r2SCAN predicts that a Ga atom (bonded to 4 O; 3.58 Å from the defect) at interstitial H (charge +1; as a hydroxyl; nearest metals Zn at 2.5 Å, In at 2.7 Å, Zn at 2.8 Å, Ga at 3.0 Å and Zn at 3.0 Å) in a-InGaZnO (In:Ga:Zn = 1:3:2) (remark: not checked against measurements; a learned potential made the glass; without the cell's charged background, about 0.2 eV higher per unit of positive charge; with the core hole its sign may differ) has an initial-state Ga 1s binding-energy shift (relative to its element's mean in the defect-free film) of -0.20 eV and an initial-state Ga 1s binding-energy shift (relative to the same atom without the defect) of 0.01 eV.
r2SCAN gives a Ga atom (neighbours O at 1.81, 1.86, 1.86 and 1.88 Å; nearest metal Ga at 3.12 Å) in InGaZnO$_4$ (amorphous, low density, 4.75 g/cm³) (quenched structure 1, no defects) (remark: not checked against measurements; a learned potential made the glass) an initial-state Ga 1s binding-energy shift (relative to its element's mean in the defect-free film) of -0.03 eV.
r2SCAN gives a Ga atom (bonded to 5 O; 3.54 Å from the defect) at interstitial H (charge -1; as a hydroxyl; nearest metals In at 2.8 Å, In at 2.8 Å, In at 2.9 Å, In at 3.0 Å and In at 3.1 Å) in a-InGaZnO (In:Ga:Zn = 2:1:1) (remark: not checked against measurements; a learned potential made the glass; it may ionize in a larger cell; metals trap two of the electrons, and in HSE06 such forms are almost never as stable as charge +1; includes a lasting rearrangement of the glass; without the cell's charged background, about 0.2 eV higher per unit of positive charge; with the core hole its sign may differ) an initial-state Ga 1s binding-energy shift (relative to its element's mean in the defect-free film) of 0.14 eV and an initial-state Ga 1s binding-energy shift (relative to the same atom without the defect) of 0.14 eV.
r2SCAN predicts that a Ga atom (with a share of the trapped electrons; neighbours O at 1.88, 1.90 and 1.98 Å; nearest metal Zn at 2.33 Å; 4.4 Å from the defect) at interstitial H (charge -1; as a hydroxyl; nearest metals Zn at 2.3 Å, Ga at 2.3 Å, Ga at 2.5 Å, Ga at 3.2 Å and Zn at 3.3 Å) in gallium zinc oxide (amorphous, 1 Ga per 1 Zn) (remark: not checked against measurements; a learned potential made the glass; it may ionize in a larger cell; metals trap two of the electrons, and in HSE06 such forms are almost never as stable as charge +1; includes a lasting rearrangement of the glass; without the cell's charged background, about 0.2 eV higher per unit of positive charge; with the core hole its sign may differ) has an initial-state Ga 1s binding-energy shift (relative to its element's mean in the defect-free film) of -0.43 eV and an initial-state Ga 1s binding-energy shift (relative to the same atom without the defect) of -1.00 eV.
r2SCAN predicts that a Ga atom (bonded to 4 O and 1 H; to 4 O without the defect; 1.97 Å from the defect) at interstitial H (charge -1; as H on metal; nearest metals In at 1.9 Å, Ga at 2.0 Å, Ga at 2.1 Å, Ga at 2.8 Å and Zn at 3.4 Å) in amorphous In-Ga-Zn oxide (In:Ga:Zn = 4:2:3) (remark: not checked against measurements; a learned potential made the glass; usually not the lowest form at this charge; without the cell's charged background, about 0.2 eV higher per unit of positive charge; with the core hole its sign may differ) has an initial-state Ga 1s binding-energy shift (relative to its element's mean in the defect-free film) of 0.14 eV and an initial-state Ga 1s binding-energy shift (relative to the same atom without the defect) of 0.01 eV.
r2SCAN gives a Ga atom (bonded to 5 O; 3.95 Å from the defect) at interstitial H (charge +1; as a hydroxyl; nearest metals Zn at 2.4 Å, In at 2.6 Å, In at 2.6 Å, Ga at 2.9 Å and Ga at 3.0 Å) in a-InGaZnO (In:Ga:Zn = 1:2:1) (remark: not checked against measurements; a learned potential made the glass; without the cell's charged background, about 0.2 eV higher per unit of positive charge; with the core hole its sign may differ) an initial-state Ga 1s binding-energy shift (relative to its element's mean in the defect-free film) of 0.14 eV and an initial-state Ga 1s binding-energy shift (relative to the same atom without the defect) of -0.07 eV.
r2SCAN predicts that a Ga atom (bonded to 4 O; 4.00 Å from the defect) at an O vacancy holding two H (charge +2; as one H on metal and a hydroxyl; the missing O was bonded to 3 In and 1 Ga; nearest metals In at 2.1 Å, Ga at 2.1 Å, In at 2.4 Å, In at 2.6 Å and In at 3.3 Å) in indium gallium oxide (amorphous, 2 In per 1 Ga) (remark: not checked against measurements; a learned potential made the glass; without the cell's charged background, about 0.2 eV higher per unit of positive charge; with the core hole its sign may differ) has an initial-state Ga 1s binding-energy shift (relative to its element's mean in the defect-free film) of -0.02 eV and an initial-state Ga 1s binding-energy shift (relative to the same atom without the defect) of 0.09 eV.
r2SCAN predicts that a Ga atom (neighbours O at 1.77, 1.86 and 1.92 Å; H at 1.56 Å; nearest metal Ga at 2.94 Å; 1.56 Å from the defect) at an O vacancy holding two H (charge 0; as two H on metals; the missing O was bonded to 4 Ga; nearest metals Ga at 1.8 Å, Ga at 2.1 Å, Ga at 2.2 Å, Ga at 2.3 Å and Ga at 3.2 Å) in Ga$_2$O$_3$ (amorphous) (remark: not checked against measurements; a learned potential made the glass; with the core hole its sign may differ) has an initial-state Ga 1s binding-energy shift (relative to its element's mean in the defect-free film) of 0.04 eV and an initial-state Ga 1s binding-energy shift (relative to the same atom without the defect) of 0.12 eV.
r2SCAN predicts that a Ga atom (bonded to 4 O; 3.74 Å from the defect) at an O vacancy (charge +2; the missing O was bonded to 4 In; nearest metals In at 2.3 Å, In at 2.3 Å, In at 2.5 Å, In at 3.0 Å and In at 3.2 Å) in amorphous In-Ga oxide (In:Ga = 3:1) (remark: not checked against measurements; a learned potential made the glass; includes a lasting rearrangement of the glass; without the cell's charged background, about 0.2 eV higher per unit of positive charge; with the core hole its sign may differ) has an initial-state Ga 1s binding-energy shift (relative to its element's mean in the defect-free film) of 0.18 eV and an initial-state Ga 1s binding-energy shift (relative to the same atom without the defect) of 0.38 eV.
r2SCAN gives a Ga atom (bonded to 4 O; 3.79 Å from the defect) at interstitial H (charge -1; as H on metal; nearest metals Ga at 1.7 Å, Ga at 2.0 Å, Ga at 2.5 Å, Zn at 2.9 Å and Ga at 3.1 Å) in amorphous Ga-Zn oxide (Ga:Zn = 5:1) (remark: not checked against measurements; a learned potential made the glass; usually not the lowest form at this charge; without the cell's charged background, about 0.2 eV higher per unit of positive charge; with the core hole its sign may differ) an initial-state Ga 1s binding-energy shift (relative to its element's mean in the defect-free film) of 0.16 eV and an initial-state Ga 1s binding-energy shift (relative to the same atom without the defect) of -0.02 eV.
r2SCAN predicts that a Ga atom (bonded to 4 O; 3.74 Å from the defect) at interstitial H (charge +1; as a hydroxyl; nearest metals In at 2.5 Å, In at 2.7 Å, Ga at 3.0 Å, In at 3.2 Å and In at 3.3 Å) in a-InGaZnO (In:Ga:Zn = 1:4:1) (remark: not checked against measurements; a learned potential made the glass; without the cell's charged background, about 0.2 eV higher per unit of positive charge; with the core hole its sign may differ) has an initial-state Ga 1s binding-energy shift (relative to its element's mean in the defect-free film) of 0.25 eV and an initial-state Ga 1s binding-energy shift (relative to the same atom without the defect) of 0.04 eV.
r2SCAN gives a Ga atom (neighbours O at 1.87, 1.88 and 1.92 Å; H at 1.54 Å; nearest metal In at 2.93 Å; 1.54 Å from the defect) at an O vacancy holding two H (charge 0; as two H on metals; the missing O was bonded to 1 In and 2 Ga; nearest metals Ga at 1.9 Å, In at 2.4 Å, In at 3.1 Å, Ga at 3.3 Å and Ga at 3.4 Å) in amorphous In-Ga oxide (In:Ga = 1:2) (remark: not checked against measurements; a learned potential made the glass; includes a lasting rearrangement of the glass; with the core hole its sign may differ) an initial-state Ga 1s binding-energy shift (relative to its element's mean in the defect-free film) of -0.23 eV and an initial-state Ga 1s binding-energy shift (relative to the same atom without the defect) of -0.09 eV.